Simulation summary

| Compound | Case | Functional | Remark | Correlation energy U including structural relaxation [eV] |
|---|---|---|---|---|
| N on O's site in amorphous InGaZnO4 of low density (5.24 g/cm³) | at an O site originally bonded to Ga at 1.82 Å, Ga at 1.89 Å, Zn at 2.03 Å | HSE06 (relaxed in HSE06) | a learned potential made the glass; not checked against measurements, and a related check on crystals missed; one site in one model | 0.65 |